Computed values

PBEsol+DMFT gives a (010)-oriented surface of ErNiC2 (#38) (4.5 Å thick film) a long-time d-shell moment in the paramagnet (maximum over sites) of 0.065 μB, a max. instantaneous d moment of 1.032 μB and an effective mass enhancement of 1.077.

PBEsol+DMFT gives FeSeO4 (Pmn21) (remark: not the ground state) a long-time d-shell moment in the paramagnet (maximum over sites) of 3.876 μB and a max. instantaneous d moment of 3.894 μB.

PBEsol+DMFT gives V6TeSe (#200) a long-time d-shell moment in the paramagnet (maximum over sites) of 0.151 μB, a max. instantaneous d moment of 1.885 μB and an effective mass enhancement of 1.267.

PBEsol+DMFT predicts that substitutional Ti on the Ta site in TaMn2Ga (#225) (substituted fraction x = 1/8) has a long-time d-shell moment in the paramagnet (maximum over sites) of 1.515 μB and a max. instantaneous d moment of 2.451 μB.